RPBE molecular dynamics gives one impact of a neutral 25 eV H atom on bare silicon (100) with p(2×2) dimer buckling (normal impact on a slab at 0 K, aimed 0.1 Å away from the topmost Si, with a top Si atom 0.10 Å off the incident axis and another Si, 1.4 Å deep, 1.82 Å off it) (remark: not checked against measurements; the pseudopotentials make the closest collision's repulsion too low; one trajectory, not a mean) a N_broken (slab bonds, final) of 0.00.

r2SCAN molecular dynamics gives one impact of a neutral 75 eV Ar atom on pristine molybdenum (110) surface (normal incidence, impact parameter 0.87 Å to a topmost Mo and 0.84 Å to a second Mo 2.1 Å below the top, T = 0 K) (remark: not checked against measurements; not converged with the k-mesh; one trajectory, not a mean) a number of the slab's bonds left broken between the atoms that remain, after relaxing of 33 and a count of newly formed bonds among the remaining slab atoms after relaxation of 16.

r2SCAN molecular dynamics predicts that one impact of a neutral 50 eV Ar atom on bare Cu(100) (incident along the normal, on a line that passes 0.95 Å from Cu at the top and 1.75 Å from Cu at the top, slab at 0 K) (remark: not checked against measurements; an atom ended towards the impact's periodic image; one trajectory, not a mean) has a number of the slab's bonds left broken between the atoms that remain, after relaxing of 15 and a count of newly formed bonds among the remaining slab atoms after relaxation of 7.

r2SCAN molecular dynamics predicts that one impact of a neutral 50 eV Ar atom on monolayer of MoS2 (incident at 75° from the normal, on a line that passes 1.74 Å from S at the top and 1.81 Å from S at the top, slab at 0 K) (remark: not checked against measurements; one trajectory, not a mean) has a N_broken (slab bonds, final) of 0.00.